DFT results

- IrAl$_2$O$_6$ (P4$_2$/mnm), temperature: 300, mass of: Al, mass: 45.0: Boltzmann equation in PET-OMat, on a structure that the potential relaxed and DFT didn't, with Al's mass set to 45 average fractional linewidth Γ/ω at T = 300 K from the ML-potential phonon BTE with a fictitious mass for one atomic species 0.92 %, κ$_C$/(κ$_P$ + κ$_C$) at T = 300 K (MLIP-based phonon BTE, mass substitution on one element) 1.05 %, MLP-BTE ratio of four-phonon to total scattering for heat-conducting modes at T = 300 K, with the mass of one atomic species altered 3.4 %, phonon mean free path at 50% cumulative lattice thermal conductivity at 300 K (BTE, machine-learning potential, one element's mass changed) 84.1 nm